Formula	Symmetry	System	Theory	Result
hexagonal CSi	No. 186	4H polytype, in biaxial tension in (0001), equal strains in the plane, free along its normal	r²SCAN	stiffness of the softest long-wavelength acoustic mode at 16% biaxial strain 72.5 GPa
cubic Ta	No. 229	in uniaxial strain normal to (100), lateral lattice held	r²SCAN	minimum acoustic wave modulus ρv_min² (18% strain in tension) 2.0 GPa